Computed values

1. Si, Ni at a substitutional site, charge +1, spin 1/2, about C3v symmetry, nucleus: Si with 4 Si at 2.35 to 2.37 Å, 5.99 Å from the atom with the most spin, mean of 3 alike: r2SCAN on HSE06 geometries (remark: sensitive to the k-mesh) ∫(ρ↑ − ρ↓) dV over the atom's Voronoi cell 0.012 electrons
2. zinc-blende GaAs (F-43m), interstitial H, charge 0, spin 1/2, about C3v symmetry, nucleus: Ga with 4 As at 2.43 to 2.46 Å, 6.8 Å from the atom with the most spin, mean of 3 alike: r2SCAN on HSE06 geometries (remark: this charge is never the stable one) ∫(ρ↑ − ρ↓) dV over the atom's Voronoi cell 0.013 electrons
3. monoclinic HfO₂, Mn dopant on a Hf site, charge -2, spin 5/2, about C1 symmetry, nucleus: Mn with 7 O at 2.09 to 2.44 Å, part of the defect and with the most spin: PBEsol on HSE06 geometries ∫(ρ↑ − ρ↓) dV over the atom's Voronoi cell 4.522 electrons
4. 4H-SiC (P63mc), interstitial Ti, 4H polytype, charge +3, spin 1/2, about Cs symmetry, nucleus: Si with 4 C at 1.84 to 1.97 Å and 1 Ti at 2.54 Å, 2.54 Å from the atom with the most spin: DD-PBE0 on HSE06 geometries ∫(ρ↑ − ρ↓) dV over the atom's Voronoi cell 0.021 electrons